Calculated properties

gamma-MoC; r2SCAN; formation enthalpy: -0.2 eV per atom; vs lab value: formation enthalpy = -8.4 kJ/mol (simple hexagonal, 298 K)